Crystal & Space group & Method & Remark & Result \\
\hline
Bi3SbSSeTe4 & Cm & mTASK & - & hole effective mass m$_h$* harmonically averaged over directions 0.365 m_0 \\
Ti4Pt4SnSi3 & I-42m & OFR2 & - & hole effective mass m$_h$* harmonically averaged over directions 0.726 m_0 \\
trigonal Sr$_3$STe$_2$ & P-3m1 & DFT (PBEsol) & - & hole effective mass m$_h$* harmonically averaged over directions 0.376 m_0 \\
SnGe3S8 & P1 & DFT (PBEsol) & - & hole effective mass m$_h$* harmonically averaged over directions 0.679 m_0; isotropic shear modulus μ (Hill approximation) 13.40 GPa; Young's modulus (Voigt–Reuss–Hill average) 32.42 GPa; max. Γ phonon freq. (computed cell) 404.6 cm-1; enthalpy of mixing ΔH$_{mix}$ from the Pna21 end members SnS$_2$ and GeS$_2$ -1.289 meV per atom; Voigt-Reuss-Hill Poisson ratio ν$_{VRH}$ 0.210 \\
tetragonal TiNaRb$_2$OF$_5$ & I4mm & DFT (PBEsol) & doubtful & hole effective mass m$_h$* harmonically averaged over directions 3.998 m_0 \\
tetragonal Li$_2$Rb$_2$SeTe & P4mm & HSE06 hybrid DFT & doubtful & hole effective mass m$_h$* harmonically averaged over directions 0.850 m_0 \\
rhombohedral Zn$_4$BeS$_4$Te & R3m & DFT (PBEsol) & doubtful: the gap is so narrow that the bands may be inverted & hole effective mass m$_h$* harmonically averaged over directions 0.267 m_0 \\
trigonal SnSiSSe$_3$ & P3m1 & SCAN & - & hole effective mass m$_h$* harmonically averaged over directions 0.529 m_0 \\